{"compound": "c-In2O3", "system": "pair made of a Mo-on-In substitution and an Al-on-In substitution (Mo_In–Al_In), charge +1, spin 1, on the In site with 6 O at a mean 2.18 Å and the In site with 6 O at a mean 2.19 Å, about C1 symmetry, nucleus: In with 6 O at 2.13 to 2.26 Å, 3.39 Å from the atom with the most spin", "method": "r2SCAN on HSE06 geometries", "indium-115 quadrupole coupling constant eQV_zz/h [MHz]": 129, "atomic spin population (Voronoi partitioning) [electrons]": 0.011}